First-principles data

compound	symmetry	case	method	remark	result
alpha-gallium dibromide(001) surface	-	5.0 Å film	HSE	-	electron affinity (EA) 2.8 eV
Ti-Nb-Ga compound Ti₄NbGa₃	I4/mcm	(101) slab, 11.2 Å film	r²SCAN	-	work function φ 4.0 eV
β1-potassium hexafluorouranate(IV)	-	calcium replacing potassium (CaK), 16.7% Ca	PBEsol+SOC	doubtful: the moment doesn't fit the electron count, so bands are partly filled on this k-mesh	computed largest gap near EF 4.493 eV; computed highest occupied to lowest unoccupied eigenvalue gap 0.000 eV
Mo₃S₂Se₄	Cm	freestanding sheet, 1 layer	HSE06+D3(BJ)	doubtful: it includes the strain energy of another functional's geometry	formation enthalpy -0.7 eV per atom
TaN (tantalum nitride)	P-62m	silver replacing tantalum (AgTa) (3-fold site), 1 in 18	r²SCAN	-	substitution energy 5.2 eV
CsCl-type ruthenium monosilicide	Pm-3m	calcium replacing ruthenium (CaRu), 1 in 16	PET-OMat-S (machine-learned potential)	-	substitution energy 4.0 eV
Be₈Se₇O	P3m1	-	DD-RSH-CAM	-	strong-absorption onset (α = 10 μm⁻¹) 5.481 eV; power reflection coefficient at 589 nm 16.66 %; index of refraction at 589 nm 2.380; imaginary refractive index (589 nm) 0.000; index of refraction at 193 nm 3.799; imaginary refractive index (193 nm) 0.776
Li₂AgAsSe₂S₂	Fmm2	-	r²SCAN	doubtful	electron effective mass 0.56 m₀
U-Pt-In compound UPtIn	P-62m	(10-10) slab, 12.6 Å film	GGA-PBEsol	-	work function φ 3.4 eV
calcium vanadium oxide (CaVO₂)	C2/m	-	PBEsol+DMFT	-	largest paramagnetic-state d-shell local moment at long times 2.882 Bohr magnetons; maximum instantaneous local moment of a d shell 2.971 Bohr magnetons
Ru2B3	P63/mmc	Pd substituting for Ru, 6.25% Pd	r2SCAN+rVV10	-	density of electronic states g(E) within roughly 0.4 eV on either side of the Fermi level 0.215 states/eV per atom
MgCdSSe	P3m1	aluminum replacing magnesium (AlMg) (next to 4 Se), 1 in 8	r²SCAN	-	a 4.196 angstrom; cell parameter along the c axis 13.61 angstrom; mean dopant-site bond length (CN = 4) 2.450 angstrom; change in average atomic volume 0.489 %